transition state of the gas-phase ligand exchange Pt(MeCp)(CH3)3 + SiH2I2 → Pt(MeCp)(CH3)2I + SiH2ICH3, on the singlet potential energy surface by ωB97X-D3(BJ) -> breaking Pt–C bond length 2.47 Å, MBO of the breaking Pt–C bond 0.21, breaking Si–I bond length 2.59 Å, MBO of the breaking Si–I bond 0.84, incipient Pt–I bond distance 2.78 Å, MBO of the forming Pt–I bond 0.42
the gas-phase protolysis Pt(CH3)3Cp + HCOOH → Pt(HCOO)(CH3)2Cp + CH4 by ωB97X-D3(BJ) -> length of the reacting Pt–C bond in the first reactant 2.05 Å, Mayer bond order (MBO) of the reactive Pt–C bond in the first reactant 0.94, Hirshfeld atomic charge on platinum in reactant 1 0.49 e, length of the hydrogen–oxygen bond that reacts in the second reactant 0.97 Å, Mayer bond order of the reacting H-O bond in the second reactant 0.95